First-principles data

[DFT (r2SCAN)] Y3ZnGa2 (P4/mmm): density of states within about 0.4 eV of the Fermi level = 0.505 states/eV per atom
[DFT-PBEsol] Ca4Bi4O8IBr3 (Cm), -1.5% isotropic strain within the (010) plane: computed band gap = 2.96 eV